r2SCAN predicts that a Ga atom (bonded to 4 O and 1 H; to 4 O without the defect; 1.72 Å from the defect) at an O vacancy holding one H (charge +1; as H on metal; the missing O was bonded to 1 In, 1 Ga and 1 Zn; nearest metals Ga at 1.8 Å, Zn at 1.9 Å, In at 2.3 Å, Ga at 3.2 Å and Ga at 3.5 Å) in amorphous phase of In-Ga-Zn-O with 3:2:1 cation stoichiometry (remark: not checked against measurements; a learned potential made the glass; without the cell's charged background, about 0.2 eV higher per unit of positive charge; with the core hole its sign may differ) has an initial-state Ga 1s core-level shift (CLS) from the mean Ga binding energy in the defect-free film of 0.38 eV and a ΔEB(Ga 1s, initial state) with respect to the same site in the defect-free cell of 0.54 eV.
RPBE ΔSCF on r²SCAN+rVV10 geometries predicts that an N atom (bonded to 2 H, and to 2 Cu of the surface) of intact adsorbed NH2 on bare Cu(100) surface (coverage = 0.99/nm2) has a N 1s core-level binding energy relative to EF (calibrated against one experimental peak) of 397.61 eV.
LAK on r²SCAN geometries predicts that an O atom (bonded to 4 In; 3.56 Å from the defect) at an O vacancy holding one H (charge -1; as H on metal; the missing O was bonded to 1 In and 2 Ga; nearest metals Ga at 1.9 Å, Ga at 2.0 Å, In at 2.3 Å, In at 3.0 Å and Zn at 3.5 Å) in amorphous phase of In-Ga-Zn-O with 2:1:1 cation stoichiometry (remark: such values missed their lab check; a learned potential made the glass; it may ionize in a larger cell; metals trap two of the electrons, and in HSE06 such forms are almost never as stable as charge +1) has a ¹⁷O quadrupolar coupling constant C_Q of 1.28 MHz.
rev-vdW-DF2 gives an ordered monolayer of the thiol C6H6S (R-SH → RS* + ½ H2, R = phenyl) on clean titanium (0001) surface (grafting density 4.49 molecules/nm², 2 per simulation cell) (remark: not checked against measurements; r2SCAN+rVV10's magnetism here may be an artefact; a ring has leant over, and binds through its carbons; without spin, though the layer may be magnetic) a per-molecule reaction energy ΔEr (from the uncoated surface and gaseous reactant, ΔEr < 0 favorable) of -3.77 eV and a monolayer formation energy per unit area from the uncoated surface and the gas (negative if favourable) of -16.9 eV/nm².